{"compound": "Li4MnZr2Cl12", "space_group": "Cmmm", "method": "DFT-PBEsol", "share of the other modes' expansion at 300 K that stiffening modes cancel, by PBEsol [%]": 0.0, "adiabatic warming under pressure at 300 K by PBEsol [K/GPa]": 19.2}